A surface Ti atom (bonded to 5 O, and to Cl of the adsorbate; 0.7 Å below the adsorbate-free surface's top heavy atom) beside reacted SiH2Cl2 (split into ClH2Si (on O and Ti) and Cl (on Ti)) on bare anatase TiO2(101) (coverage 0.86 per nm²) was studied in r²SCAN on r²SCAN+rVV10 geometries (remark: other products may be lower; less sure, as electrons probably drifted into a level that the hole pulls down), where its final-state Bader charge of Ti, including the core-hole charge equals 2.06 e.
Within r²SCAN on r²SCAN+rVV10 geometries, a surface Ti atom (bonded to H and 9 Ti, and to C of the adsorbate; 0.1 Å above the adsorbate-free surface's top heavy atom) beside reacted SiMe3(NMe2) (split into C5H14NSi (on Ti) and H (on Ti)) on bare Ti(0001) (coverage 0.84 per nm²) (remark: other products may be lower) is found to have a net Bader charge of the titanium atom in the ground state of 0.48 e and a final-state Bader charge of Ti, including the core-hole charge of -0.29 e.
Within r²SCAN on r²SCAN+rVV10 geometries, a surface Ti atom (bonded to 5 N, and to Cl of the adsorbate; level with the adsorbate-free surface's top heavy atom; one of 5 alike) beside reacted WCl6 (split into Cl4W (on N and Ti) and 2 × Cl (on Ti)) on bare TiN(100) surface (areal coverage of 0.86 per square nanometer) (remark: other products may be lower) is found to have a net Bader charge of the titanium atom in the ground state of 1.86 e, a final-state Bader charge of Ti, including the core-hole charge of 1.48 e and a difference between the highest and lowest initial-state Ti 2p3/2 shifts of like atoms of 0.49 eV.
Within r²SCAN on r²SCAN+rVV10 geometries, a Ti atom (in C6H18N3Ti; bonded to 3 N, and to 2 O of the surface) of the adsorbed product of the step O-H* + Ti(NMe2)4 → O-Ti(NMe2)3* + HNMe2 on hydroxyl-terminated hexagonal La2O3(0001) with a surface OH density of 10.0 nm⁻² (areal coverage of 0.83 per square nanometer) (remark: one of several forms of this termination; the surface is metastable, as it has a lower form; the product may have lower forms; a little less sure, as it converged slowly) is found to have a final-state Bader charge of Ti, including the core-hole charge of 1.89 e and an extra electrons in the adsorbate's Bader volumes with the core hole relative to the ground state (overestimate of charge transfer) of 0.43.
titanium interstitial in amorphous Al2O3 (q = +1, average of the lowest-energy sites of the cells) was studied in r2SCAN (remark: a learned potential made the glass; charge or spin leaves the guest in some cells), where its QTAIM charge of Ti equals 1.71 e and its M_tot equals 1.5 μB.